DFT results

r²SCAN run on GeMgYb in #189 finished: cell volume per atom = 22.1 A^3/atom